DFT results

Rb2PtSe2 (Immm, No. 71), temperature: 300 | r2SCAN+rVV10 | lattice thermal conductivity in its best direction at 300 K by the Boltzmann equation in r2SCAN 5.06 W/(m K) | mean lattice thermal conductivity with one isotope of each element at 300 K by the Boltzmann equation in r2SCAN 2.76 W/(m K) | share of the heat-carrying phonons' scattering that is by four-phonon collisions at 300 K by the Boltzmann equation in r2SCAN 12.3 % | free path beyond which half of the heat is carried at 300 K by the Boltzmann equation in r2SCAN 18.6 nm | lattice thermal conductivity along a at 300 K by the Boltzmann equation in r2SCAN 1.63 W/(m K) | lattice thermal conductivity along b at 300 K by the Boltzmann equation in r2SCAN 1.47 W/(m K)
Ca3H3Cl (P4/nmm, No. 129) | a learned potential, on a structure that the potential relaxed and DFT didn't | volume by a learned potential, on a structure that it relaxed and DFT didn't 18.74 Å³ per atom | formation energy by a learned potential, on a structure that it relaxed and DFT didn't -1.003 eV per atom | energy above rivals by a learned potential, on a structure that it relaxed and DFT didn't 24 meV per atom